Computed values

formula	symmetry	system	functional	remark	surface energy [J/m2]	experiment
Mg₂PCl (11-20)	P3m1	film 9.9 angstroms in thickness	DFT-PBE	-	0.58	-
orthorhombic perovskite strontium zirconium oxide (100)	Pnma	film 8.7 angstroms in thickness	TPSS	doubtful: it includes the strain energy of another functional's geometry	1.17	-
Al2Ga3P5	I-4m2	(100) surface, 3.9 Å film	DFT (LDA)	doubtful: it includes the strain energy of another functional's geometry	0.83	-
2H-gallium(III) arsenide (11-20)	-	film 12.2 angstroms in thickness	RPBE	doubtful: it includes the strain energy of another functional's geometry	0.41	GaAs (F-43m): surface energy = 0.87 J/m² ((110) face, fracture energy, fracture experiments)
reidite (ZrSiO4)	I41/a	(001) surface, 10.6 Å film	rigid-ion Morse (force field)	-	1.73	-
Re2N	P63/mmc	(10-10) surface, 7.4 Å film	SevenNet-0 (machine-learned potential)	-	1.47	-
ordered Sc₀.₆In₀.₄N (100)	C2/m	film 9.2 angstroms in thickness	DFT-r2SCAN	-	2.61	-
titanium mononitride (TiN)	-	(001) face, film 12.6 angstroms in thickness	MEAM (force field)	-	1.77	-
CsNC (010)	Amm2	film 8.6 angstroms in thickness	DFT-PBEsol	-	0.13	-
ordered W₀.₆Mo₀.₄ (010)	Fmmm	film 9.0 angstroms in thickness	SevenNet-l3i5 (machine-learned potential)	-	2.98	-
ordered Si₀.₅Ge₀.₅O₂ (110)	C222₁	film 15.0 angstroms in thickness	DFT-PBEsol	-	0.96	-
BaNCSCl	P21/m	(010) surface, 4.6 Å film	DFT-r2SCAN	doubtful: it includes the strain energy of another functional's geometry	0.23	-
NiAs-type vanadium phosphide (10-10)	-	film 8.0 angstroms in thickness	PW91	doubtful: it includes the strain energy of another functional's geometry	1.69	-
SrAs (10-10)	P-62m	film 7.1 angstroms in thickness	DFT-PBEsol	-	0.89	-
BaAl2Te4	I422	(100) surface, 16.9 Å film	DFT-r2SCAN	doubtful: it includes the strain energy of another functional's geometry	0.18	-
galena (lead sulphide)	-	(001) face, film 17.5 angstroms in thickness	DFT-PBEsol	doubtful: it includes the strain energy of another functional's geometry	0.23	-
NbTiN₂ (11-20)	P3m1	film 4.8 angstroms in thickness	PET-MAD-S 1.6 (machine-learned potential)	-	1.64	-
gamma-titanium aluminide (101)	P4/mmm	film 4.6 angstroms in thickness	DFT-PBEsol	-	1.93	-
ordered Ta₀.₅Nb₀.₅N (100)	Imm2	film 4.4 angstroms in thickness	DFT-PBEsol	-	3.35	-
BaTl₂ (10-10)	P6₃/mmc	film 4.5 angstroms in thickness	PET-OMat-S (machine-learned potential)	-	0.52	-
In₂ScAlAs₄ (11-20)	P3m1	film 6.3 angstroms in thickness	PET-MAD-S 1.6 (machine-learned potential)	-	0.67	-
corundum-type titanium sesquioxide (0001)	-	film 4.7 angstroms in thickness	DFT (LDA)	doubtful: it includes the strain energy of another functional's geometry	1.42	-
NaYS2	R-3m	(11-20) surface, 5.9 Å film	DFT-r2SCAN	-	1.04	-
scheelite zirconium germanate (001)	-	film 10.5 angstroms in thickness	DFT-PBEsol	-	1.09	-